First-principles data

## YAuOS (space group P2221)
r2SCAN results
elastic modulus c44: 3.3 GPa
elastic modulus c55: 41.8 GPa
elastic modulus c66: 2.8 GPa

## CuSi2Ta (space group P4/nmm)
r2SCAN results
electric field gradient Vzz at Ta: -7.24 ×10²¹ V/m²
η of the EFG at Ta: 0.00
modulus of the tantalum nuclear quadrupole coupling e²Qq/h: 555 MHz
position of the highest-frequency peak in the tantalum NQR spectrum: 119 MHz
electric field gradient Vzz at Cu: 2.08 ×10²¹ V/m²
η of the EFG at Cu: 0.00

## AgNiSe2 (space group P63/mmc)
r2SCAN results
volume: 20.7 Å^3/atom

## CaMg4Rh2 (space group P42/mnm)
r2SCAN results
modulus of the magnesium nuclear quadrupole coupling e²Qq/h: 7.36 MHz
position of the highest-frequency peak in the magnesium NQR spectrum: 2.16 MHz
electric field gradient Vzz at Rh: -2.28 ×10²¹ V/m²
η of the EFG at Rh: 0.12

## AlB2Rh5Y2 (space group P4/mbm)
r2SCAN results
2p orbital population per B atom (occupied states): 2.4
occupied B 2p band center relative to the Fermi level: -4.19 eV

## CoIrLaO6Ra (space group P1)
r2SCAN+U results
effective mass of holes at an angle of 5° to [11−1]: 3.3 m_0
effective mass of holes at an angle of 5° to [111]: 7.6 m_0
effective mass of holes at an angle of 18° to [1−10]: 27 m_0

## C18H14O2S2 (space group P-1)
r2SCAN+rVV10 results
average Bader volume per C atom: 10.6 Å3
average Bader volume per H atom: 6.2 Å3
average Bader volume per O atom: 19.2 Å3
average Bader volume per S atom: 23.7 Å3

## PbCm2Br2 (space group P-3m1)
r2SCAN+rVV10 results
ab-plane effective electron mass: 0.32 m_0
conduction-band effective mass along c: 0.90 m_0

## C17H11NO (space group P-1)
HSE06 results
calculated VBM–CBM gap: 2.87 eV

## BaCr9Ga3O19 (space group P63mc)
r2SCAN+U results
mean net atomic charge of Ba from Bader analysis: 1.61 e
mean net atomic charge of Ga from Bader analysis: 1.94 e
mean net atomic charge of Cr from Bader analysis: 1.86 e
mean net atomic charge of O from Bader analysis: -1.27 e

## MnNbPd6 (space group P4/mmm)
r2SCAN results
volume-normalized absorption cross section of a small nanosphere in water (400–700 nm): 8.9 μm²/μm³
volume-normalized absorption cross section of a small nanosphere in water (700–1350 nm): 2.3 μm²/μm³

## As2S3 (space group R-3m)
r2SCAN+rVV10 shifted to the HSE06 gap results
ordinary index no at 589 nm (E ⊥ c): 6.10
index of refraction along c at a wavelength of 589 nm: 4.93
experimental value: As2S3 (amorphous): refractive index 2.48 (at 1060 nm); As2S3 (amorphous, glass): refractive index 2.3815 (at 10000 nm)

## TiZn3Zr12 (space group P4/mmm)
r2SCAN results
resistivity–mean free path product along the worst axis: 24.0 ×10⁻¹⁶ Ω m²

## C10H20N2NiS4 (space group P21/c)
HSE06 results
calculated Eg^dir: 3.50 eV
calculated SOC-corrected band gap: 3.48 eV

## CaInPd4 (space group F-43m)
r2SCAN results
electric field gradient Vzz at Ca: 0.00 ×10²¹ V/m²
electric field gradient Vzz at Pd: -7.10 ×10²¹ V/m²
η of the EFG at Pd: 0.00
modulus of the palladium nuclear quadrupole coupling e²Qq/h: 113 MHz
position of the highest-frequency peak in the palladium NQR spectrum: 34.0 MHz
electric field gradient Vzz at In: 0.00 ×10²¹ V/m²

## C12H10N2O4S (space group P-1)
r2SCAN+rVV10 results
me*: 28.00 m_0